Computed values

BEEF-vdW predicts that calcite-type iron carbonate has a computed lowest direct bandgap of 0.54 eV.
HSEsol gives gold monoselenide (AuSe) (C2/m, monoclinic) a computed lowest direct bandgap of 1.59 eV.